Crystal	Space group	Case	Method	Remark	Result	observed
As6SSe4Te4	-	sheet	PBEsol0	-	computed E_gap 1.9 eV	-
rhombohedral ScTaPd2Pb2	R3m	-	DFT (PBE)	-	CBM effective mass 0.75 mₑ	-
trigonal manganese(II) bromide	P-3m1	-	DFT (PBE)	not the ground state	net magnetization 1.7 μB/atom	-
tetragonal AgV2Sb3	P-4m2	-	DFT (PBEsol)	without LO-TO splitting	ω_max(Γ) 246 cm-1	-
CrNbS2O10	P4	+2% uniaxial strain along [100]	DFT (PBEsol)	doubtful	near-Fermi-level density of states (DOS, window half-width ≈ 0.4 eV) 0.267 states/eV per atom; spin polarization near EF 49.58 %	-
orthorhombic MoMn5Ir2	Amm2	ε_biax = +1.6% in the (010) plane	BLYP	-	near-Fermi-level density of states (DOS, window half-width ≈ 0.2 eV) 1.160 states/eV per atom	-
h-BN	P63/mmc	at 4 GPa	GW (G₀W₀@LDA)	-	computed E_gap 4.4 eV	BN (h-BN, P63/mmc) at ambient pressure: band gap = 6.1 eV
orthorhombic Ta2Se5	Cmmm	-	DFT (PBE)	-	cell volume per atom 29 A^3/atom	-
rhombohedral CsRbH2	R-3m	-	PET-OMat-S (machine-learned potential)	-	cell volume per atom 30 A^3/atom	-
trigonal Sn2S3Se	P3m1	at 2 GPa	PBE0@PBE	-	computed E_gap 1.9 eV	-
A15 V3Si	Pm-3n	at 8 GPa	r2SCAN meta-GGA	-	a 4.626 Å; D_calc 6.069 g/cm3; average nearest-neighbour interatomic distance 2.381 Å; min. V–1NN distance 2.313 Å; d_max from V to its first coordination shell 2.833 Å; dilatation ΔV/V -3.569 %	V3Si (A15 (beta-W type), Pm-3n) at ambient pressure: a = 4.721 Å (X-ray diffraction); V3Si (A15, Pm-3n) at ambient pressure: density = 5.7 g/cm³
monoclinic Ga4SiO8	C2/m	at 1.5 GPa	vdW-DF-C09	-	cell volume per atom 11 A^3/atom	-
monoclinic Fe2Cr2O7	C2/m	-	r2SCAN meta-GGA	-	maximum atom-resolved spin moment 3.690 μB	-
hexagonal tungsten carbide	P-6m2	-	WC+SOC	-	near-Fermi-level density of states (DOS, window half-width ≈ 0.2 eV) 0.153 states/eV per atom; avg. Fermi velocity vF 4.941 10⁵ m/s	-
orthorhombic Ta2NbPO10	Pmm2	-	DFT (PBEsol)	doubtful	CBM effective mass 0.83 mₑ	-
tetragonal TlScF4	P4/mmm	-	PET-MAD-S 1.6 (machine-learned potential)	-	cell volume per atom 18 A^3/atom	-
orthorhombic Cs2Ba2Cl3I3	Pmmm	-	HSE06@PBE	-	computed min. direct gap 4.694 eV	-
LuAlO3	R32	-	DFT-LDA	-	formation energy from the elements -3.5 eV/atom	-
orthorhombic TaNi3Cu3Ga	Pmmm	at 8 GPa	MACE-MPA-0 (machine-learned potential)	-	cell volume per atom 12 A^3/atom	-
trigonal HfSSe	P3m1	ε_biax = +1.5% in the (0001) plane	PBE+D3(BJ)	-	computed min. direct gap 1.538 eV	-
orthorhombic VNiCu	Imm2	uniaxial [001] strain of +3%	r2SCAN meta-GGA	-	DOS at the Fermi level 0.611 states/eV per atom; avg. Fermi velocity vF 3.709 10⁵ m/s	-
Pd2SnGe	Pmn21	-3% uniaxial strain along [100]	r2SCAN meta-GGA	-	d_max from Sn to its first coordination shell 3.126 Å; average transverse strain 1.268 %	-
orthorhombic CaAl2HfO6	Imm2	at 9 GPa	DFT (PBEsol)	-	a 5.132 Å; unit-cell parameter b 7.278 Å; lattice parameter c 5.106 Å; D_calc 6.417 g/cm3; average nearest-neighbour interatomic distance 1.914 Å; min. Hf–1NN distance 2.053 Å	-
monoclinic Ga3AlP2As2	Pm	ε_biax = +0.8% in the (001) plane	DFT-LDA	-	computed E_gap 1.1 eV	-
CdFeOS	R3m	-	WC	-	net magnetization 0.9 μB/atom	-
AuAg2Sn	Fm-3m	-	DFT (PBEsol)	-	near-Fermi-level density of states (DOS, window half-width ≈ 0.2 eV) 0.274 states/eV per atom; avg. Fermi velocity vF 11.07 10⁵ m/s	-
trigonal Pb2NiSe2Te	P3m1	-	MACE-MPA-0 (machine-learned potential)	doubtful: it relaxed to a cell whose proportions differ from the given one's by over 8%	Voigt–Reuss–Hill shear modulus 19.05 GPa; VRH Young's modulus 50.85 GPa; C11 69.21 GPa; C12 32.39 GPa; C13 47.23 GPa; C33 75.42 GPa	-
rhombohedral CdHgAsI	R3m	ε_biax = +0.75% in the (11-20) plane	DFT (PBE)	-	a 4.610 Å; lattice parameter c 23.41 Å; D_calc 5.996 g/cm3; average nearest-neighbour interatomic distance 2.716 Å; min. I–1NN distance 3.098 Å; d_max from I to its first coordination shell 3.318 Å	-
trigonal Mo2SeTe3	P3m1	-	r2SCAN meta-GGA	doubtful: it includes the strain energy of another functional's geometry	formation energy from the elements -0.4 eV/atom	-
trigonal GaSbCl	P-3m1	-	DFT-LDA	-	near-Fermi-level density of states (DOS, window half-width ≈ 0.2 eV) 0.336 states/eV per atom	-
tetragonal LuInN2	P4/mmm	-	DFT-LDA	-	near-Fermi-level density of states (DOS, window half-width ≈ 0.2 eV) 0.053 states/eV per atom	-
tetragonal W3MoO12	I4mm	ε_biax = +2.4% in the (001) plane	DFT (PBEsol)	doubtful	strain energy per atom 22.17 meV atom⁻¹	-